crystal; space group; system; functional; remark; lowest optical phonon at the zone centre (negative if imaginary) [cm⁻¹]
Na2CaHfTe4; P2/m, no. 10; (001) in-plane biaxial strain of -2.4%, no out-of-plane cell relaxation; PET-OMAD-S (machine-learned potential); -; 46.28
AgCuBi; I4mm, no. 107; -; HSE06; doubtful: differences from other cells or methods may come from unequal k-meshes, smearings or other settings; 51.52